First-principles data

formula  space group  case  theory  result
Mg2Rh5GeB2  P4/mbm  (110) surface, ending in Mg (out of MgRh2) over 2 Rh and, on the other side, ending in B over 2 Rh (out of MgRh2) and 2 Ge  r2SCAN  mean surface energy γ 2.05 J/m²; isotropic part of the mean tensile surface stress 1.9 N/m
Hf-Ti-Ir-In compound Hf$_2$TiIr$_2$In$_3$  Amm2  (011) surface plane, terminated by half a layer of HfIn over In  r2SCAN  mean surface energy γ 1.66 J/m²; isotropic part of the mean tensile surface stress 1.9 N/m
Mg$_{15}$Si (magnesium silicide)  P-6m2  (10-10) surface plane, terminated by 4 Mg over Mg$_3$Si and, on the other side, terminated by 4 Mg over 4 Mg and Mg$_3$Si  r2SCAN  mean surface energy γ 0.68 J/m²; isotropic part of the mean tensile surface stress 0.7 N/m
Ho5Mg24  I-43m  (211) surface, ending in 2 Mg over Ho2Mg2 and, on the other side, ending in Ho over 2 Mg  r2SCAN  mean surface energy γ 0.95 J/m²; isotropic part of the mean tensile surface stress 0.4 N/m
Hf$_2$PdSb$_3$ (hafnium palladium antimonide)  P-4m2  (101) surface plane, terminated by half a layer of Sb over Sb and Pd and, on the other side, terminated by half a layer of Sb over Sb and Hf  r2SCAN  mean surface energy γ 1.15 J/m²; isotropic part of the mean tensile surface stress 1.4 N/m
YCo$_2$Si (yttrium cobalt silicide)  Cmcm  (010) surface plane, terminated by half a layer of Y over Co and, on the other side, terminated by half a layer of Y over Si  r2SCAN  mean surface energy γ 1.92 J/m²; isotropic part of the mean tensile surface stress 0.9 N/m
Eu-Ag compound Eu$_3$Ag$_2$  P4/mbm  (100) surface plane, terminated by Eu over Ag and, on the other side, terminated by Ag over Eu  r2SCAN  mean surface energy γ 0.68 J/m²; isotropic part of the mean tensile surface stress 0.4 N/m
ZnPdGaO$_4$ (zinc palladium gallium oxide)  C2/m  (110) surface plane, terminated by Pd over Zn and, on the other side, terminated by Zn over 4 O  r2SCAN  mean surface energy γ 1.02 J/m²; isotropic part of the mean tensile surface stress 0.3 N/m
τ-Co$_{20}$Al$_3$B$_6$(111) surface  -  terminated by Co$_6$Al over Co and, on the other side, terminated by Co over Al  r2SCAN  mean surface energy γ 2.29 J/m²; isotropic part of the mean tensile surface stress 1.9 N/m
ZnIr2S4  Fd-3m  (110) surface, ending in S over Ir and, on the other side, ending in ZnIrS2 over S  r2SCAN  mean surface energy γ 1.24 J/m²; isotropic part of the mean tensile surface stress 0.1 N/m
ZrTiGe$_2$Te$_2$(001) surface  P4mm  terminated by Te over Zr and, on the other side, terminated by Te over Ti  r²SCAN+rVV10  mean surface energy γ 0.24 J/m²; cleavage energy E$_{cl}$ 30.4 meV/Å^2; isotropic part of the mean tensile surface stress 0.6 N/m
YPt$_3$B (yttrium platinum boride)  P4mm  (001) surface plane, terminated by 2 Pt over B and, on the other side, terminated by Pt over Y  r2SCAN  mean surface energy γ 1.44 J/m²; isotropic part of the mean tensile surface stress 2.8 N/m
Sr$_2$Ti$_2$O$_5$ (strontium titanium oxide)  Imma  (110) surface plane, terminated by SrO over TiO$_2$ and, on the other side, terminated by TiO over SrO, TiO$_2$, SrO and TiO  r2SCAN  mean surface energy γ 1.25 J/m²; isotropic part of the mean tensile surface stress -0.6 N/m
CuSi$_2$P$_3$(110) surface  Cc  terminated by half a layer of Cu over P and, on the other side, terminated by half a layer of Cu over P and Cu  r2SCAN  mean surface energy γ 1.13 J/m²; isotropic part of the mean tensile surface stress 1.4 N/m
Ba-In compound Ba$_9$In$_4$  I4/m  (110) surface plane, terminated by In over Ba and, on the other side, terminated by Ba over Ba  r2SCAN  mean surface energy γ 0.44 J/m²; isotropic part of the mean tensile surface stress 0.6 N/m
Ca-Rh-Pt-Zn compound Ca$_2$RhPtZn  Imm2  (110) surface plane, terminated by Zn over Ca and, on the other side, terminated by Ca over RhPt  r2SCAN  mean surface energy γ 1.13 J/m²; isotropic part of the mean tensile surface stress 1.7 N/m
Rh$_2$CuGe (rhodium copper germanide)  Fm-3m  (111) surface plane, terminated by Cu over Rh and, on the other side, terminated by Rh over Ge  r2SCAN  mean surface energy γ 2.06 J/m²; isotropic part of the mean tensile surface stress 2.8 N/m
melilite-type Ca$_2$ZnGe$_2$O$_7$(110) surface  -  terminated by GeO over 2 O and, on the other side, terminated by Ca over 2 O  r2SCAN  mean surface energy γ 1.04 J/m²; offset of occupied surface levels above the VB edge 0.50 eV; E$_{CBM}$ − E$_{SS}$ (lowest unoccupied surface state) 0.43 eV; isotropic part of the mean tensile surface stress -0.7 N/m
AgCu2MnSe4  I-42m  (101) surface, ending in Ag over Se and, on the other side, ending in Se over Cu  r2SCAN  mean surface energy γ 0.38 J/m²; isotropic part of the mean tensile surface stress 0.0 N/m
Y$_{10}$Sn$_3$Sb$_3$ (yttrium tin antimonide)  P-62m  (0001) surface plane, terminated by half a layer of Y over Y$_3$Sb$_3$ and, on the other side, terminated by half a layer of Y over Y$_3$Sn$_3$  r2SCAN  mean surface energy γ 1.06 J/m²; isotropic part of the mean tensile surface stress 0.6 N/m
MgBeSi2P4  I-4  (101) surface, ending in P over Be and, on the other side, ending in Mg over P and Si  r2SCAN  mean surface energy γ 1.16 J/m²; isotropic part of the mean tensile surface stress 1.4 N/m
Hf-Fe-Ga compound HfFe$_6$Ga$_6$  Immm  (010) surface plane, terminated by HfGa$_4$ over Ga and, on the other side, terminated by Ga over 6 Fe  r2SCAN  mean surface energy γ 1.74 J/m²; isotropic part of the mean tensile surface stress 2.5 N/m
Ni$_3$PtSi$_2$ (nickel platinum silicide)  P4mm  (100) surface plane, terminated by Ni$_2$Si over NiPtSi and, on the other side, terminated by NiPtSi over Ni$_2$Si  r2SCAN  mean surface energy γ 1.95 J/m²; isotropic part of the mean tensile surface stress 1.1 N/m
LaInO  P4/nmm  (001) surface, ending in In over In and, on the other side, ending in La over 2 O  r2SCAN  mean surface energy γ 0.91 J/m²; isotropic part of the mean tensile surface stress -0.5 N/m